Calculated properties

formula	system	theory	minimum Ga–S distance [Å]
one Ga atom on suspended single-layer 1H-MoS2 with a vacancy cluster of one Mo plus three nearest-neighbour S atoms, cut from the top face	saddle-point geometry for through-sheet diffusion	r2SCAN+rVV10	2.75